First-principles data

Crystal, Symmetry, System, Theory, Result
SrV2O6, "C2/c, No. 15", "(001) surface, d_slab = 11.2 Å", HSE, theoretical smallest direct gap 4.296 eV
Ge2C, "I41/amd, No. 141", "(110) surface, d_slab = 11.0 Å", r²SCAN, mean density of states in a window of roughly ±0.2 eV centred on E_F 0.254 states/eV per atom